DFT results

tetragonal Hf2N (space group P42/mnm)
functional: r²SCAN
crystallographic density Dx: 13.37 g cm⁻³
formation energy ΔEcp relative to the most competing phases: 13 meV/atom
cohesive energy of the solid: 7.19 eV per atom
D(EF): 0.40 per eV per atom

monoclinic LiAlGe2Si5As2 (space group C2/m)
functional: r²SCAN
crystallographic density Dx: 3.33 g cm⁻³
formation energy ΔEcp relative to the most competing phases: 38 meV/atom
cohesive energy of the solid: 4.02 eV per atom

BaPb2O (space group P4/nmm)
functional: r2SCAN+rVV10
crystallographic density Dx: 9.14 g cm⁻³
cohesive energy of the solid: 4.13 eV per atom
D(EF): 0.309 per eV per atom

rhombohedral ScInSe2 (space group R-3m)
functional: r2SCAN+rVV10
crystallographic density Dx: 5.27 g cm⁻³
formation energy ΔEcp relative to the most competing phases: 36 meV/atom
cohesive energy of the solid: 4.43 eV per atom

rhombohedral AgZn2Al (space group R3m)
functional: r²SCAN
crystallographic density Dx: 7.11 g cm⁻³
cohesive energy of the solid: 2.34 eV per atom
D(EF): 0.269 per eV per atom

cubic SiC4 (space group Pn-3m)
functional: r²SCAN
crystallographic density Dx: 1.44 g cm⁻³
formation energy ΔEcp relative to the most competing phases: 935 meV/atom
cohesive energy of the solid: 6.21 eV per atom

orthorhombic PN2H (space group P212121)
functional: r2SCAN+rVV10
crystallographic density Dx: 2.63 g cm⁻³
formation energy ΔEcp relative to the most competing phases: -61 meV/atom
cohesive energy of the solid: 4.39 eV per atom

rhombohedral Li4LuSc3C2O4 (space group R-3m)
functional: r²SCAN
crystallographic density Dx: 4.74 g cm⁻³
formation energy ΔEcp relative to the most competing phases: 29 meV/atom
cohesive energy of the solid: 5.55 eV per atom

cubic ScHfOs2 (space group Fm-3m)
functional: r²SCAN
crystallographic density Dx: 15.02 g cm⁻³
cohesive energy of the solid: 7.27 eV per atom
D(EF): 0.583 per eV per atom

K3Na3Ni4O8 (space group P1)
functional: r²SCAN
crystallographic density Dx: 3.40 g cm⁻³
formation energy ΔEcp relative to the most competing phases: 21 meV/atom
cohesive energy of the solid: 4.00 eV per atom

triclinic Sb2O2ClF (space group P-1)
functional: r2SCAN+rVV10
crystallographic density Dx: 4.85 g cm⁻³
formation energy ΔEcp relative to the most competing phases: 24 meV/atom
cohesive energy of the solid: 3.87 eV per atom

monoclinic InS (space group P2/m)
functional: r²SCAN
crystallographic density Dx: 4.89 g cm⁻³
formation energy ΔEcp relative to the most competing phases: 9 meV/atom
cohesive energy of the solid: 3.37 eV per atom
experiment: InS (orthorhombic, Pnnm): density 5.2 g/cm³ (298 K)

tetragonal Zr2Nb3In (space group P4/mmm)
functional: r²SCAN
crystallographic density Dx: 7.86 g cm⁻³
formation energy ΔEcp relative to the most competing phases: 53 meV/atom
cohesive energy of the solid: 5.63 eV per atom
D(EF): 1.00 per eV per atom

PbGeAsO6 (space group P312)
functional: r2SCAN+rVV10
crystallographic density Dx: 7.16 g cm⁻³
formation energy ΔEcp relative to the most competing phases: 45 meV/atom
cohesive energy of the solid: 4.53 eV per atom
D(EF): 0.22 per eV per atom

Li3BC2 (space group C2/m)
functional: vdW-DF-cx
crystallographic density Dx: 1.60 g cm⁻³
formation energy ΔEcp relative to the most competing phases: 62 meV/atom
D(EF): 0.20 per eV per atom

monoclinic V2O5 (space group C2/m)
functional: r2SCAN+rVV10
crystallographic density Dx: 3.46 g cm⁻³
formation energy ΔEcp relative to the most competing phases: 49 meV/atom
cohesive energy of the solid: 5.90 eV per atom
experiment: V2O5 (Pmmn): cohesive energy 5.56 eV per atom; V2O5 (orthorhombic, Pmmn): density 3.35 g/cm³

rhombohedral NiFeO3 (space group R-3)
functional: r²SCAN
crystallographic density Dx: 5.72 g cm⁻³
cohesive energy of the solid: 4.91 eV per atom
D(EF): 0.29 per eV per atom

orthorhombic Zn5Ga12O2N14 (space group Pnnm)
functional: r²SCAN
crystallographic density Dx: 6.02 g cm⁻³
formation energy ΔEcp relative to the most competing phases: 71 meV/atom
cohesive energy of the solid: 4.07 eV per atom

Cs2Ag2GeTe4 (space group Ibam), no spin
functional: r²SCAN
crystallographic density Dx: 5.41 g cm⁻³
cohesive energy of the solid: 2.83 eV per atom

Cs2Hg3Se4 (space group Ibam)
functional: r2SCAN+rVV10
crystallographic density Dx: 6.81 g cm⁻³
formation energy ΔEcp relative to the most competing phases: -36 meV/atom
cohesive energy of the solid: 2.38 eV per atom
experiment: density 6.83 g/cm³ (orthorhombic, X-ray density)

rhombohedral Li2BC (space group R3m)
functional: GGA-PBEsol
crystallographic density Dx: 1.55 g cm⁻³
formation energy ΔEcp relative to the most competing phases: -1 meV/atom
D(EF): 0.15 per eV per atom

monoclinic Hf4Si3AsTe4 (space group P21/m)
functional: r²SCAN
crystallographic density Dx: 8.17 g cm⁻³
formation energy ΔEcp relative to the most competing phases: 16 meV/atom
cohesive energy of the solid: 5.11 eV per atom
D(EF): 0.17 per eV per atom

tetragonal KCu2Te2 (space group I4/mmm)
functional: r²SCAN
crystallographic density Dx: 5.43 g cm⁻³
formation energy ΔEcp relative to the most competing phases: -7 meV/atom
cohesive energy of the solid: 3.14 eV per atom
D(EF): 0.34 per eV per atom

monoclinic Cu2Ta4O11 (space group C2)
functional: r2SCAN+U
crystallographic density Dx: 8.15 g cm⁻³
formation energy ΔEcp relative to the most competing phases: 25 meV/atom

hexagonal LiTc6Ir (space group P-6m2)
functional: r²SCAN
crystallographic density Dx: 11.80 g cm⁻³
cohesive energy of the solid: 5.80 eV per atom
D(EF): 0.483 per eV per atom

SrInGaAs2 (space group P63mc)
functional: r²SCAN
crystallographic density Dx: 5.29 g cm⁻³
formation energy ΔEcp relative to the most competing phases: 23 meV/atom
cohesive energy of the solid: 3.33 eV per atom

tetragonal Ir2Pt6BeSi3 (space group P-4m2)
functional: r²SCAN
crystallographic density Dx: 15.50 g cm⁻³
formation energy ΔEcp relative to the most competing phases: 2 meV/atom
cohesive energy of the solid: 6.24 eV per atom
D(EF): 0.30 per eV per atom

hexagonal Ni3In2Ga (space group P-6m2)
functional: GGA-PBEsol
crystallographic density Dx: 8.36 g cm⁻³
D(EF): 0.47 per eV per atom

tetragonal Fe8GeTe7 (space group P4mm)
functional: r²SCAN
crystallographic density Dx: 6.00 g cm⁻³
cohesive energy of the solid: 3.61 eV per atom
D(EF): 0.266 per eV per atom

Y3ZrN4 (space group Cmmm)
functional: r²SCAN
crystallographic density Dx: 6.21 g cm⁻³
formation energy ΔEcp relative to the most competing phases: 5 meV/atom
D(EF): 0.15 per eV per atom

orthorhombic LiAl3Si6 (space group Cmmm)
functional: r²SCAN
crystallographic density Dx: 2.42 g cm⁻³
formation energy ΔEcp relative to the most competing phases: 120 meV/atom
cohesive energy of the solid: 3.99 eV per atom
D(EF): 0.18 per eV per atom

tetragonal Mg17Cd22Sb5N6 (space group P4/mmm)
functional: r²SCAN
crystallographic density Dx: 6.44 g cm⁻³
formation energy ΔEcp relative to the most competing phases: 44 meV/atom
cohesive energy of the solid: 2.27 eV per atom
D(EF): 0.14 per eV per atom